Simulation summary

- 5-atom Cu cluster on the bare GaAs(110) surface, lowest flat-lying form: r2SCAN+rVV10 (remark: may include a change of the surface itself; an atom lies within the surface; the flat form isn't level) shortest Cu-Cu bond length in the cluster 2.38 Å, closest contact with a surface As atom 2.36 Å, total Bader charge of the cluster 0.58 e, Hirshfeld-partitioned net spin moment on the supported cluster 0.0 μB, energy to detach the cluster from the support with its shape held frozen (positive if bound) 9.06 eV
- 6-atom Cu cluster on the bare TiN(100) surface, lowest heaped or upright form: r2SCAN+rVV10 shortest Cu-Cu bond length in the cluster 2.34 Å, closest contact with a surface N atom 1.92 Å, total Bader charge of the cluster -0.32 e, Hirshfeld-partitioned net spin moment on the supported cluster 0.0 μB, energy to detach the cluster from the support with its shape held frozen (positive if bound) 6.43 eV
- Cu 5-mer on monolayer hexagonal BN, lowest flat-lying form: r2SCAN+rVV10 (remark: the flat form may be barely stable, or a saddle; the flat form isn't level) shortest Cu-Cu bond length in the cluster 2.30 Å, closest contact with a surface N atom 2.19 Å, total Bader charge of the cluster 0.06 e, Hirshfeld-partitioned net spin moment on the supported cluster 0.9 μB, energy to detach the cluster from the support with its shape held frozen (positive if bound) 1.32 eV
- 2-atom Cu cluster on bare bixbyite In2O3(111), lowest flat-lying form: r2SCAN+rVV10 shortest Cu-Cu bond length in the cluster 2.30 Å, closest contact with a surface O atom 1.92 Å, total Bader charge of the cluster 0.29 e, Hirshfeld-partitioned net spin moment on the supported cluster 0.0 μB, energy to detach the cluster from the support with its shape held frozen (positive if bound) 3.25 eV
- Cu_5 cluster on α-cristobalite SiO<sub>2</sub>(101) with 4.9 single silanols per nm², lowest flat-lying form: r2SCAN+rVV10 (remark: may include a change of the surface itself; the flat form isn't level) shortest Cu-Cu bond length in the cluster 2.30 Å, closest contact with a surface O atom 1.99 Å, total Bader charge of the cluster 0.10 e, Hirshfeld-partitioned net spin moment on the supported cluster 0.9 μB, energy to detach the cluster from the support with its shape held frozen (positive if bound) 1.75 eV
- Cu4 cluster on Ag(111), lowest flat-lying form: r2SCAN+rVV10 shortest Cu-Cu bond length in the cluster 2.41 Å, closest contact with a surface Ag atom 2.51 Å, total Bader charge of the cluster 0.13 e, Hirshfeld-partitioned net spin moment on the supported cluster 0.0 μB, energy to detach the cluster from the support with its shape held frozen (positive if bound) 6.07 eV
- 4-atom Cu cluster on the hydroxylated α-Al<sub>2</sub>O<sub>3</sub>(0001) surface (bridging OH density 15.3 nm⁻²), lowest heaped or upright form: r2SCAN+rVV10 shortest Cu-Cu bond length in the cluster 2.23 Å, closest contact with a surface O atom 1.93 Å, total Bader charge of the cluster 0.00 e, Hirshfeld-partitioned net spin moment on the supported cluster 0.0 μB, energy to detach the cluster from the support with its shape held frozen (positive if bound) 2.76 eV
- Cu4 cluster on Al(111), lowest flat-lying form: r2SCAN+rVV10 shortest Cu-Cu bond length in the cluster 2.43 Å, closest contact with a surface Al atom 2.38 Å, Hirshfeld-partitioned net spin moment on the supported cluster 0.0 μB, energy to detach the cluster from the support with its shape held frozen (positive if bound) 7.79 eV
- a 2-atom Cu cluster on bare InP(110), lowest flat-lying form: r2SCAN+rVV10 shortest Cu-Cu bond length in the cluster 2.33 Å, closest contact with a surface P atom 2.21 Å, total Bader charge of the cluster 0.20 e, Hirshfeld-partitioned net spin moment on the supported cluster 0.0 μB, energy to detach the cluster from the support with its shape held frozen (positive if bound) 4.23 eV
- a 5-atom Cu cluster on W(110), with half a layer of O in threefold hollows (2×1), lowest heaped or upright form: r2SCAN+rVV10 shortest Cu-Cu bond length in the cluster 2.28 Å, closest contact with a surface O atom 1.88 Å, total Bader charge of the cluster 0.21 e, Hirshfeld-partitioned net spin moment on the supported cluster 0.0 μB, energy to detach the cluster from the support with its shape held frozen (positive if bound) 8.50 eV
- Cu2 cluster on Ta(110), lowest flat-lying form: r2SCAN+rVV10 shortest Cu-Cu bond length in the cluster 2.57 Å, closest contact with a surface Ta atom 2.55 Å, total Bader charge of the cluster -0.85 e, Hirshfeld-partitioned net spin moment on the supported cluster 0.0 μB, energy to detach the cluster from the support with its shape held frozen (positive if bound) 6.45 eV
- Cu_6 cluster on Si(111):H with each top-layer Si atom bonded to one H, lowest heaped or upright form: r2SCAN+rVV10 shortest Cu-Cu bond length in the cluster 2.31 Å, closest contact with a surface H atom 1.60 Å, Hirshfeld-partitioned net spin moment on the supported cluster 0.0 μB, energy to detach the cluster from the support with its shape held frozen (positive if bound) 4.02 eV